Simulation summary

Calculations on Ag(100)|MgO|MgO|NiO at +0.6% strain with VASP (PBE+U) yield a work function of 3.72 eV, an E_ordering of 45.2 meV and a work of separation of 0.406 J/m². Calculations on MgO: MgO with 1 C and 2 O added, and 2 Mg removed, in charge state −2, structure 5b9ba4 with our DFT code (PBEsol) yield an energy relative to the starting structure of 0.25 eV. Calculations on tetragonal MgNi4As2 [P42/mnm, No. 136] with DFT (r2SCAN) yield a ΔHf of -0.32 eV/atom. Calculations on orthorhombic CrFeP2 [Pmc21, No. 26] with DFT (r2SCAN) yield an atomic volume of 12.0 A^3/atom.